Calculated properties

Zr₂TiSe₃Te₃ (space group P3m1) | DFT (LDA) | calculated electronic band gap 0.0 eV
Al₆PAs₂Sb₃ (space group P3m1) | SCAN+rVV10 | electron band mass 0.23 m_0
CaIrB (space group P6̄m2) | PET-OMat-S (machine-learned potential) | volume 17 Å^3/atom
Mo₄Se₅Te₃ (space group P3m1) | rVV10 | frequency of the lowest Γ-point optical mode (negative values denote imaginary frequencies) 15.24 cm^-1
La2AsO2 (space group I4/mmm), on the lattice of Y2AsO2 | DFT (r2SCAN) | electronic density of states near the Fermi level (within about 0.2 eV) 0.233 states/eV per atom
SnTaF6 (space group Fm-3m) | PET-OMat-S (machine-learned potential) (remark: without LO-TO splitting) | highest-frequency Γ mode without LO–TO splitting 520 cm^-1
Ca₂Co₂Ge₂C (space group C2/m) | DFT (r2SCAN) | electronic density of states near the Fermi level (within about 0.2 eV) 0.548 states/eV per atom
WSi (space group P2₁3), lattice fixed to that of CrSi | HSE12s | electronic density of states near the Fermi level (within about 0.2 eV) 0.353 states/eV per atom
LiCa₂NTe (space group P4/mmm) | optB86b-vdW | calculated direct band gap 0.425 eV
SrLa₂S₂F₄ (space group I4/mmm), +1% biaxial strain parallel to (001) | r2SCAN+rVV10 | energy difference ΔE with respect to the unstrained lattice 1.722 meV/atom | average in-plane stress (σxx + σyy)/2 (tensile > 0) 1.522 GPa
SnHfSi2O8 (space group Cmmm) | DFT (PBEsol) | harmonic mean of the directional hole effective masses 1.538 m_0 | Hill-averaged shear modulus GH 130.9 GPa | VRH-averaged elastic modulus E 333.7 GPa | VRH Poisson's ratio 0.275 | longitudinal sound velocity vl (polycrystalline) 7.969 km/s
Bi₂S₃ (space group P2₁/c) | rVV10 (remark: doubtful: it relaxed to a cell whose proportions differ from the given one's by over 8%) | frequency of the lowest Γ-point optical mode (negative values denote imaginary frequencies) 11.13 cm^-1
RbSc2Cl7 (space group Cmmm) | PET-MAD-S 1.6 (machine-learned potential) (remark: without LO-TO splitting) | highest-frequency Γ mode without LO–TO splitting 301 cm^-1
Y₄Cu₄O₄SSe₃ (space group P4mm) | DFT (PBEsol) | elastic modulus C13 63.12 GPa | elastic modulus C33 116.7 GPa | elastic modulus C44 31.40 GPa | VRH Poisson's ratio 0.306 | longitudinal sound velocity vl (polycrystalline) 4.886 km/s | shear sound speed (polycrystalline) 2.582 km/s
Sc₂Si₂Se₇ (space group C2/m) | SCAN+rVV10 | calculated electronic band gap 0.7 eV
MnFeAl₂ (space group P4/mmm) | PBEsol+DMFT | highest long-lived on-site d-electron moment in the paramagnetic (PM) phase 2.251 μ_B | maximum equal-time d-shell moment 2.743 μ_B